Simulation summary

According to r2SCAN with HSE06's shift, amorphous Sb45Ge18S31Se6 (remark: a learned potential made the glass; this method failed a lab check: Tauc gap, between like materials) has a calculated Tauc gap of 0.649 eV.
According to r2SCAN with HSE06's shift, hafnium tantalum lanthanum oxide glass (Hf$_{0.62}$Ta$_{0.2}$La$_{0.18}$O$_{2.01}$) (remark: a learned potential made the glass) has a calculated Tauc gap of 5.134 eV and a refractive index at 633 nm of 2.096.
At the r2SCAN with HSE06's shift level, Te-As-Ge glass (32 at.% As and 30 at.% Ge, balance Te) (remark: a learned potential made the glass; this method failed a lab check: Tauc gap, between like materials) shows a calculated Tauc gap of 0.396 eV.
At the r2SCAN with HSE06's shift level, amorphous Ge40Se40Te20 (remark: a learned potential made the glass; this method failed a lab check: Tauc gap, between like materials) shows a calculated Tauc gap of 0.811 eV.
At the r2SCAN with HSE06's shift level, amorphous Nb58La42 oxide (remark: a learned potential made the glass) shows a calculated Tauc gap of 4.618 eV and a refractive index at 633 nm of 2.071.
At the r2SCAN with HSE06's shift level, silicon strontium magnesium oxide glass (Si$_{0.52}$Sr$_{0.4}$Mg$_{0.08}$O$_{1.52}$) (remark: a learned potential made the glass) shows a calculated Tauc gap of 6.072 eV and a refractive index at 633 nm of 1.619.
According to r2SCAN with HSE06's shift, amorphous Al56Si31Ti13 oxide (remark: a learned potential made the glass) has a calculated Tauc gap of 4.279 eV and a refractive index at 633 nm of 1.683.
At the r2SCAN with HSE06's shift level, Se-As-Ge-Ga glass (26 at.% As, 26 at.% Ge and 17 at.% Ga, balance Se) (remark: a learned potential made the glass; this method failed a lab check: Tauc gap, between like materials) shows a calculated Tauc gap of 0.549 eV.
At the r2SCAN with HSE06's shift level, hafnium aluminum magnesium oxide glass (Hf$_{0.54}$Al$_{0.35}$Mg$_{0.11}$O$_{1.715}$) (remark: a learned potential made the glass) shows a calculated Tauc gap of 5.763 eV and a refractive index at 633 nm of 1.927.
At the r2SCAN with HSE06's shift level, amorphous Ge39As24Se37 (remark: a learned potential made the glass; this method failed a lab check: Tauc gap, between like materials) shows a calculated Tauc gap of 0.661 eV.
According to r2SCAN with HSE06's shift, Sb-Te-Si glass (37 at.% Te and 15 at.% Si, balance Sb) (remark: a learned potential made the glass; this method failed a lab check: Tauc gap, between like materials) has a calculated Tauc gap of 0.517 eV.
At the r2SCAN with HSE06's shift level, lanthanum titanium silicon oxide glass (La$_{0.53}$Ti$_{0.33}$Si$_{0.14}$O$_{1.735}$) (remark: a learned potential made the glass) shows a calculated Tauc gap of 4.655 eV and a refractive index at 633 nm of 2.050.
At the r2SCAN with HSE06's shift level, zirconium titanium hafnium aluminum oxide glass (Zr$_{0.43}$Ti$_{0.29}$Hf$_{0.15}$Al$_{0.13}$O$_{1.935}$) (remark: a learned potential made the glass) shows a calculated Tauc gap of 4.304 eV and a refractive index at 633 nm of 2.218.
According to r2SCAN with HSE06's shift, Ge-Ga-Te-Se glass (28 at.% Ga, 26 at.% Te and 17 at.% Se, balance Ge) (remark: a learned potential made the glass; this method failed a lab check: Tauc gap, between like materials) has a calculated Tauc gap of 0.885 eV.
According to r2SCAN with HSE06's shift, aluminum hafnium silicon oxide glass (Al$_{0.47}$Hf$_{0.37}$Si$_{0.16}$O$_{1.765}$) (remark: a learned potential made the glass) has a calculated Tauc gap of 6.031 eV and a refractive index at 633 nm of 1.832.
According to r2SCAN with HSE06's shift, hafnium yttrium oxide glass (Hf$_{0.86}$Y$_{0.14}$O$_{1.93}$) (remark: a learned potential made the glass) has a calculated Tauc gap of 5.369 eV and a refractive index at 633 nm of 2.100.